HISS predicts that an O vacancy near the interface of HfO$_2$/SiO$_2$ on the Si(110) substrate (0.1 Å into the amorphous HfO2 from interface 2, the first interface of SiO2 with HfO2, at a site bonded to 2 Hf + 1 Si) (remark: one site in one model; the same calculation in HSE06 missed its lab check) has a (+1/0) charge transition level above the Si VBM of 1.09 eV.